Calculated properties

Compound; Space group; Case; Functional; Remark; Result
amorphous In-Ga-Zn oxide (In:Ga:Zn = 2:1:1); -; In atom (bonded to 5 O at 2.07 to 2.28 Å), defect-free, quenched sample 4; HSE06 on r2SCAN geometries; "such values missed their lab check, which had only other elements; a learned potential made the glass"; ¹¹⁵In nuclear quadrupole coupling constant (C_Q) -207 MHz
freestanding (001)-oriented Hf₀.₅Zr₀.₅O₂ thin film 6 cation layers thick, cut from the ferroelectric orthorhombic Pca2_1 phase; -; polar axis c, Hf and Zr in alternate planes, with 2 × (O replaced by NH) on each face per 26 Å² cell, faces named by its polarization as cut; r2SCAN+rVV10; "not checked against measurements; the film left that phase as it relaxed, and what it became depends on the search"; "separation of cation layers 1 and 2 (layer 1 at the face with positive polarization charge) 2.543 Å; separation of cation layers 2 and 3 (layer 1 at the face with positive polarization charge) 2.634 Å; separation of cation layers 3 and 4 (layer 1 at the face with positive polarization charge) 2.623 Å; separation of cation layers 4 and 5 (layer 1 at the face with positive polarization charge) 2.634 Å; separation of cation layers 5 and 6 (layer 1 at the face with positive polarization charge) 2.544 Å"
SiCl₄ on the Ge(100)-(2×1):H surface, one H on every dimer atom; -; undissociated, 0.78 molecules/nm²; r2SCAN+rVV10; -; "adsorption-induced deformation energy of the surface 0.02 eV; ΔE_def of the adsorbate 0.00 eV; interaction energy of the deformed adsorbate and surface -0.36 eV; non-local dispersion part of the adsorption energy -0.30 eV; ZPE change on adsorption 0.01 eV; highest normal-mode wavenumber of the adsorbate in the harmonic approximation 608 cm⁻¹"
GaP; -; H interstitial defect, defect charge of -1; PBEsol; -; "distance between H and its nearest Ga neighbour 1.79 Å; H–Ga stretching force constant for the nearest Ga atom 2.6 eV/Å²; d(H–Ga) for the 2nd–4th nearest Ga atoms 2.35 Å; bond-stretching force constant between hydrogen and each of its 2nd to 4th closest gallium atoms -0.7 eV/Å²; H-P bond length (3 nearest P atoms) 2.78 Å; longitudinal force constant ΦL(H–P) for the 3 P atoms nearest to H 1.3 eV/Å²"
PhNH2 on bare Rh(111); -; undissociated, 1.01 molecules/nm²; r2SCAN+rVV10; -; "adsorption-induced deformation energy of the surface 0.32 eV; ΔE_def of the adsorbate 1.42 eV; interaction energy of the deformed adsorbate and surface -5.06 eV; non-local dispersion part of the adsorption energy -0.85 eV"
(111)-oriented TiN with O on every N site of the next growth layer and H attached to one of every three such O atoms; -; "O atom (bonded to C, and to Ti of the surface; accepting an H bond from O) of intact adsorbed hexafluoroacetylacetone (enol), adsorption density 1.08 nm⁻²"; r2SCAN+rVV10; "an idealized termination; a bond of the surface opens"; "d_O-C 1.39 Å; d(O–Ti_surf) 1.90 Å; d(H···A) of the H-bond accepted from O 1.89 Å; vertical distance above the highest heavy atom of the adsorbate-free surface 2.4 Å"
α-cristobalite SiO2(101) with 4.9 single silanols per nm²; -; band of the antisymmetric deformation of CH3 bonded to O (4 modes per cell) at the reacting site after the step O-H* + SiPh(OMe)3 → O-SiPh(OMe)2* + MeOH, 1.6 nm² cell; PBEsol; "such values missed their lab check in r2SCAN+rVV10; the product may have lower forms"; intensity-weighted centroid of the harmonic frequencies 1428 cm⁻¹
H₂S adsorbed on the clean RuAl(110) surface; -; undissociated, 1.00 molecules/nm²; RPBE; at best metastable, as a reacted form is lower in r2SCAN+rVV10; shortest bond length between an S atom of the adsorbate and an Ru atom of the surface 2.35 Å
bare non-crystalline InGaZnO₄; -; "C atom (in C4H10In; bonded to 2 H, C and In; one of 2 alike) of reacted InEt3 (split into C4H10In (on O) and C2H5 (on In)), adsorption density 0.86 nm⁻²"; r2SCAN on r2SCAN+rVV10 geometries; "one small patch, and a learned potential made the glass; other products may be lower"; "ground-state Bader charge of C -0.33 e; net Bader charge of the core-ionized carbon atom, core-hole charge included -1.17 e; Bader electrons gained by the adsorbate upon core-hole creation (overestimates the charge transfer) 0.16; max–min spread in initial-state C 1s chemical shifts among like atoms 0.14 eV"
monoclinic HfO₂(1̄11) hydroxylated to 2.3 bridged and 2.3 terminal OH groups/nm²; -; "surface Hf atom (bonded to 6 O, and to N of the adsorbate; 1.7 Å below the adsorbate-free surface's top heavy atom; one of 2 alike) beside intact adsorbed Hf(NEtMe)4, adsorption density 0.76 nm⁻²"; r2SCAN on r2SCAN+rVV10 geometries; -; "ground-state Bader charge of Hf 2.65 e; net Bader charge of the core-ionized hafnium atom, core-hole charge included 2.77 e; max–min spread in initial-state Hf 4f7/2 chemical shifts among like atoms 0.19 eV"
Al(CH₃)₃···Si(OOH)(OSiH₃)₃ reactant complex leading to Al(OOSi(OSiH₃)₃)(CH₃)₂ and CH₄ in the gas phase; -; "singlet; second reactant: a molecular model of a hydroperoxide; surface modeled: silica"; PW6B95-D3(BJ)//ωB97X-D3(BJ); not checked against measurements; ΔH_298 with respect to the isolated reactants -79.6 kJ/mol
Ni₁₃Ga₉; C2/m; r²SCAN geometry, b < c < a setting; r2SCAN + SOC + Boltzmann transport with a constant mean free path; the same calculation in r2SCAN missed its lab check; orientationally averaged weak-field ordinary Hall coefficient at 295 K -0.473 ×10⁻¹⁰ m³/C
amorphous In-Ga-Zn oxide (In:Ga:Zn = 1:1:2); -; "Ga atom (neighbours O at 1.83, 1.85 and 1.86 Å; H at 1.63 Å; nearest metal Ga at 3.02 Å; 1.63 Å from the defect) at an O vacancy holding two H (charge +1; as two H on metals; the missing O was bonded to 1 Ga and 2 Zn; nearest metals Ga at 1.9 Å, Zn at 2.0 Å, Zn at 2.2 Å, Zn at 3.2 Å and Ga at 3.3 Å)"; r2SCAN; "a learned potential made the glass; the structure isn't a minimum in HSE06; this form is never the stable one in HSE06"; "spin-up minus spin-down s-electron count in the atomic PAW sphere 0.002 electrons; p-orbital spin population in the atom's PAW sphere 0.006 electrons; d contribution to the atomic spin moment inside the PAW sphere 0.002 electrons"
bare Ru(0001) versus amorphous HfO2 with 6.7 OH per nm²; -; "initial uptake of (cyclopentadienyl)tris(dimethylamido)hafnium after the inhibitor butylamine (100 Pa; a layer with a one-molecule gap in each cell wherever it stays), precursor at 10 Pa"; transition-state theory on rev-vdW-DF2//r2SCAN+rVV10 (no better than guessing on published processes); "this method missed its lab check on sticking probabilities; first steps on ideal surfaces, not a film's selectivity; one patch of a glass that a learned potential made; this approach missed its lab check on selectivity; uptake on Ru(0001) may be too high"; log10[uptake rate on Ru(0001) / uptake rate on HfO₂] at 150 °C 0.0
Si; -; Ru interstitial defect, charge 0, spin 1, about Td symmetry, nucleus: Si with 4 Si at 2.33 to 2.35 Å, 4.79 Å from the atom with the most spin, mean of 4 alike; HSE06; the isotropic part lacks core polarization; "Fermi-contact hyperfine coupling a for silicon-29 4.84 MHz; ²⁹Si anisotropic hyperfine parameter b (with A∥ = a + 2b) 0.15 MHz"
amorphous Ga-Zn oxide (Ga:Zn = 2:1); -; Zn atom (bonded to 4 O at 1.92 to 2.09 Å), defect-free, quenched sample 1; HSE06 on r2SCAN geometries; "such values missed their lab check; a learned potential made the glass"; ⁶⁷Zn C_Q 25.2 MHz
gaseous TeFCl; -; -; PBE0-D3(BJ); -; "molecular dipole moment 2.22 D; E_HOMO -6.67 eV; calculated HOMO-LUMO separation 3.94 eV; zero-point vibrational energy 7.1 kJ/mol; standard molar entropy at 298 K 298 J/(mol K); harmonic wavenumber of the strongest infrared band 631 cm⁻¹"
gas-phase dissociative ionization e⁻ + TaF5(NMe3) → TaF5⁺ + NMe3 + 2 e⁻; -; -; B2GP-PLYP-D3(BJ)//ωB97X-D3(BJ); not checked against measurements; reaction threshold energy from thermochemistry at 0 K 14.94 eV
reaction Al(C2H5)* → Al* + C2H5* on Al-terminated γ-TiAl(110); -; -; harmonic transition-state theory on rev-vdW-DF2; this method missed its lab check on barriers; "decadic logarithm of the forward rate coefficient in s⁻¹ at 200 °C 0.3; decadic logarithm of the forward rate coefficient in s⁻¹ at 300 °C 2.4; decadic logarithm of the forward rate coefficient in s⁻¹ at 400 °C 3.9; log10 of the reverse rate constant in s⁻¹ at 300 °C, per site at unit coverages 11.4"
oxidative addition reaction RhH(CO)₃ + NH₃ → RhH₂(NH₂)(CO)₃ in the gas phase; -; -; transition-state theory with Eckart tunneling on r2SCAN-D4//ωB97X-D3(BJ); "the same calculation in ωB97M-V missed its lab check on rates; may be far slower at low pressure"; "log₁₀[k∞(100 °C)/(cm³ molec⁻¹ s⁻¹)] -31.6; log₁₀[k∞(200 °C)/(cm³ molec⁻¹ s⁻¹)] -27.7; log₁₀[k∞(300 °C)/(cm³ molec⁻¹ s⁻¹)] -25.1; log₁₀[k∞(400 °C)/(cm³ molec⁻¹ s⁻¹)] -23.2"
bare Mo(110); -; "reaction [C6H17N2Si]* + HfCl4 → Cl* + [C6H17N2Si]HfCl3* at a full inhibitor layer of bis(dimethylamino)dimethylsilane (bound by SiMe2(NMe2)2 → SiC6H17N2* + ½ H2; 2.0 per nm²), 1.54 nm² cell, gas at 10 Pa"; transition-state theory on r2SCAN+rVV10; "not checked against measurements; an unconfirmed saddle; with estimated vibrations"; "log10 of the frequency factor for reaction of the adsorbed molecule in s⁻¹ at 250 °C 12.5; log10(k/s⁻¹) from the adsorbed state at 250 °C 5.0"
AlN; -; Ge-on-N substitution, charge +2, spin 3/2, about C3v symmetry, nucleus: Ge with 4 Al at 2.40 to 2.44 Å, part of the defect and with the most spin; HSE06; -; "e²qQ/h of ⁷³Ge 9.63 MHz; ηQ 0.00; spin-up minus spin-down electron count in the atom's Voronoi cell 1.418 electrons; site-projected net spin of s character (PAW sphere) 0.027 electrons; p-orbital spin population in the atom's PAW sphere 0.941 electrons; integrated d spin density inside the atomic PAW sphere 0.007 electrons"
the reactant complex of the gas-phase silylation AlH(CH3)2 + SiH2Cl2 → AlH(SiHCl2)(CH3) + CH4; -; singlet; ωB97M-V//ωB97X-D3(BJ); not checked against measurements; ΔH_298 with respect to the isolated reactants -30.6 kJ/mol
CH₃CHCHC adsorbate on the aluminum-terminated (001) face of θ-CuAl₂; -; -; r2SCAN+rVV10//rev-vdW-DF2; the same calculation in rev-vdW-DF2 missed its lab check; ΔEf [CH₄(g)/H₂(g) reference] 4.11 eV
HF-adsorbed fluorinated β-Ga₂O₃(010) (2.9 HF nm⁻², rearranged termination with terminal and bridging F); -; 1.37 nm² surface cell; r2SCAN+rVV10; "a rebuilt layer, which a real surface needn't reach; from a provisional projection"; "mean ICOHP in the unmodified structure for the back bonds to Ga that remain intact when surface O binds 2 added H and is lifted -5.70 eV; mean ICOHP of unbroken O–Ga backbonds after surface modification (lifted surface O bound to 2 added H) -5.06 eV"
C; Fd-3m; Mg on C's site, charge 0, spin 1, about C3v symmetry, nucleus: C with 4 C at 1.54 to 1.56 Å, 2.53 Å from the atom with the most spin, mean of 3 alike; HSE06; -; "¹³C isotropic hyperfine parameter a_iso 3.32 MHz; anisotropic ¹³C HFC A_aniso (A∥ = A_iso + 2A_aniso) -0.63 MHz; spin-up minus spin-down electron count in the atom's Voronoi cell 0.011 electrons; site-projected net spin of s character (PAW sphere) 0.001 electrons; p-orbital spin population in the atom's PAW sphere 0.008 electrons"
bare (101̄0) face of hexagonal wurtzite ZnO; -; top Zn atom (originally bonded to 3 O) carrying 2 Cl and 2 THF (the surface has 2 H on its O atoms), 1.34 nm² surface cell; r2SCAN+rVV10; a state may be metastable; "Bader atomic charge of Zn 1.32 e; total Bader charge on the ligands -1.22 e; outward displacement of the Zn atom 2.33 Å; shortest Zn–surface bond length 1.95 Å; remaining back-bond count of the Zn atom to the surface 1"
antipolar HfO₂ (orthorhombic, Pbca, No. 61) with cation-site occupancies of 3.12% Al and 3.12% Gd and a compensating O-site vacancy fraction of 1.56%; -; fully relaxed, single Hf₃₀AlGdO₆₃ SQS; HSE06 on r2SCAN+rVV10 geometries; "not checked against measurements; 4f levels left out"; "ΔE_HOMO relative to the polar Pca2_1 phase, aligned at the anions -0.12 eV; CBO with respect to the polar Pca21 phase, aligned at the anions 0.29 eV"
β-Si3N4; P63/m; C on Si's site, neutral, 1e20 defects/cm³, 300 K, relaxation-time approximation; PBEsol (partly with r2SCAN force constants) + T-matrix and Boltzmann transport; "the same calculation in r2SCAN missed its lab check; this method makes the pure crystal's conductivity far too high"; "ν at 50% cumulative κL 4.2 THz; Λph at 50% cumulative κph 250 nm"
Cu; Fm3̄m; isolated [110] wire in vacuum, 1.15 nm in diameter,, 23-atom repeat unit; PBEsol on rescaled r2SCAN geometries; -; N(EF) 0.288 states/(eV atom)
a Si vacancy near the interface of Si4O5N2 on Si(001); -; 3.3 Å into the Si from interface 2, at a site bonded to 4 Si, Fermi level at the VBM of Si, against Si; r2SCAN; "one site in one model; includes a wider rearrangement of the stack; the carrier is trapped on other atoms nearby; not converged with the cell's size; not checked against measurements"; ΔHf (q = +1) 2.64 eV
Zr + Ta system (two neutral atoms in free space); -; most stable electronic state found, E = 0 for the dissociated atoms; scalar-relativistic ωB97M-V; "not checked against measurements; lacks spin-orbit coupling, which matters here"; "interaction energy ΔE_int at 1.8 Å 0.834 eV; interaction energy ΔE_int at 2 Å -1.566 eV"